Calculated properties

Calculations on Mg2Nb2S7 in C2/m with DFT (PBEsol) yield a formation energy from the elements of -0.92 eV per atom.
Calculations on Nb2Ga in P-62m with PET-OMAD-S (machine-learned potential) yield a formation energy from the elements of -0.22 eV per atom.
With DFT-LDA, we obtain for calcium titanate-type MgAl2O4 (remark: doubtful: it includes the strain energy of another functional's geometry) a formation energy from the elements of -3.19 eV per atom. In the lab, MgAl2O4 (spinel, Fd-3m) shows a formation enthalpy of -552.8 kcal/mol (298 K).
With DFT-LDA, we obtain for trigonal TiSnTaSe6 in P3m1, no. 156 (remark: doubtful: it includes the strain energy of another functional's geometry) a formation energy from the elements of -0.70 eV per atom.
With r2SCAN+SOC, we obtain for tetragonal Ti4IrAu in P4/mmm, no. 123 a formation energy from the elements of -0.59 eV per atom.
Calculations on tetragonal Mg2LaCu2 in I4/mmm, no. 139 with HSE06 hybrid DFT yield a formation energy from the elements of -0.15 eV per atom.
Calculations on monoclinic TiSnPt2S7Te in Cm, no. 8 with DFT-LDA (remark: doubtful: it includes the strain energy of another functional's geometry) yield a formation energy from the elements of -0.66 eV per atom.
With rMS-RPBEl, we obtain for orthorhombic Cs4Au2PBi in Amm2, no. 38 a formation energy from the elements of -0.42 eV per atom.
Calculations on cubic PtGaSi in F-43m, no. 216 with DFT-LDA yield a formation energy from the elements of -0.56 eV per atom.
Calculations on HfSiGe2O8 in Cmm2 with r2SCAN meta-GGA yield a formation energy from the elements of -2.45 eV per atom.
Calculations on trigonal TaW2S2Se4 in P3m1, no. 156 with HSE06 hybrid DFT (remark: doubtful: it includes the strain energy of another functional's geometry) yield a formation energy from the elements of -0.56 eV per atom.
Calculations on Ba2MgAlBO6 in R3m with DFT (PBEsol) yield a formation energy from the elements of -2.74 eV per atom.
With r2SCAN meta-GGA, we obtain for orthorhombic HfW2Si6 in C222, no. 21 a formation energy from the elements of -0.30 eV per atom.
With HSE06 hybrid DFT, we obtain for trigonal HgMn3SeTe3 in P3m1, no. 156 (remark: not the ground state) a formation energy from the elements of -0.66 eV per atom.
Calculations on monoclinic ordered Mg0.6Cd0.4O in C2/m, no. 12 with HSE06 hybrid DFT yield a formation energy from the elements of -2.02 eV per atom.
Calculations on tetragonal Ga7As6P in I-4m2, no. 119 with DFT-LDA (remark: doubtful: it includes the strain energy of another functional's geometry) yield a formation energy from the elements of -0.34 eV per atom.
Calculations on Al5P2As3 in I-4m2 with r2SCAN meta-GGA yield a formation energy from the elements of -0.67 eV per atom.
With DFT (PBEsol), we obtain for monoclinic Na2AcYTe3S in Pm, no. 6 a formation energy from the elements of -1.42 eV per atom.
With SCAN, we obtain for cubic HfMnPtRh in F-43m, no. 216 (remark: doubtful: it includes the strain energy of another functional's geometry) a formation energy from the elements of -0.94 eV per atom.
With HSE06 hybrid DFT, we obtain for CaIn3Zn in I4mm (remark: doubtful: it includes the strain energy of another functional's geometry) a formation energy from the elements of -0.29 eV per atom.
Calculations on ScAgZn2 in Fm-3m with DFT-LDA yield a formation energy from the elements of -0.34 eV per atom.
Calculations on monoclinic Hf2SnS4Te2 in Cm, no. 8 with r2SCAN-L (remark: doubtful: it includes the strain energy of another functional's geometry) yield a formation energy from the elements of -1.08 eV per atom.
With MACE-MPA-0 (machine-learned potential), we obtain for tetragonal ordered CoNiAs0.75P0.25 in I4mm, no. 107 a formation energy from the elements of -0.29 eV per atom.
With SevenNet-0 (machine-learned potential), we obtain for rhombohedral PtAlO2 in R-3m, no. 166 a formation energy from the elements of -1.93 eV per atom.
With N12, we obtain for IrAg5 in Cmmm a formation energy from the elements of 0.25 eV per atom.
With rVV10, we obtain for orthorhombic SrSnS2 in Pmc2_1, no. 26 a formation energy from the elements of -1.49 eV per atom.
With MS0, we obtain for trigonal ordered Ga0.5Al1.5NP in P3m1, no. 156 a formation energy from the elements of -0.61 eV per atom.
With r2SCAN-L, we obtain for rhombohedral Ga2Al2BN5 in R3m, no. 160 a formation energy from the elements of -0.91 eV per atom.
With DFT (PBEsol), we obtain for keutschite (AgCu2AsS4) a formation energy from the elements of -0.20 eV per atom.
Calculations on tetragonal BeAg2SnS4 in I-4, no. 82 with r2SCAN meta-GGA yield a formation energy from the elements of -0.57 eV per atom.
With DFT (PBEsol), we obtain for hexagonal Sc2ZrAl6 in P6/mmm, no. 191 a formation energy from the elements of -0.48 eV per atom.
Calculations on Ga2SnSi3O11 in P1 with r2SCAN+rVV10 yield a formation energy from the elements of -2.44 eV per atom.